Calculated properties

A15 V3Ge (Pm-3n), (110) slab, terminated by Ge over V; r2SCAN; work function: 4.86 eV
ZnC6H2O4N2·2H2O (P-1), N vacancy; DD-RSH-CAM (remark: further charges may be stable); transition level above valence band (0/-1): 3.93 eV; transition level below conduction band (0/-1): 1.86 eV
monoclinic C3 Cr2 Sm2 (C2/m), (20-1) slab, terminated by Sm over C; r2SCAN; work function: 2.76 eV
C36 HfZn2 (P63/mmc), (10-10) slab, terminated by 2 Zn over Hf4Zn2 and, on the other side, terminated by Hf2Zn3 over 4 Zn; r2SCAN; mean surface energy: 1.80 J/m²; mean tensile surface stress averaged over directions: 1.5 N/m
AgGa0.367In0.633O2 (R-3m), randomly mixed alloy; HSE06; calculated band gap with spin-orbit coupling: 1.70 eV; least direct gap at the points calculated: 2.77 eV; calculated gap bowing: 0.28 eV
kiddcreekite Cu6SnWS8, tungsten antisite on the tin site; r2SCAN with HSE06 band edges (remark: further charges may be stable); zero phonon line (hole capture at charge 0): 0.99 eV; relaxation energy (hole capture at charge 0): 0.08 eV; emission peak if radiative (hole capture at charge 0): 0.91 eV; emission width at 300 K (hole capture at charge 0): 0.15 eV
karrooite (MgTi2O5) (Cmcm), Cl on O's site, site 8f at 0 0.05 0.11; r2SCAN with HSE06 band edges (remark: further charges may be stable); zero phonon line (hole capture at charge 0): 3.97 eV; relaxation energy (hole capture at charge 0): 0.71 eV; mean phonon energy (hole capture at charge 0): 82 meV; lower bound on the Huang Rhys factor (hole capture at charge 0): 8.7; classical barrier to nonradiative capture (hole capture at charge 0): 3.71 eV; emission peak if radiative (hole capture at charge 0): 3.25 eV
orthorhombic Ba3 Ga3 Si1 (Imm2), (011) slab, terminated by Ba over Ba, Ga and Si; r2SCAN; work function: 2.39 eV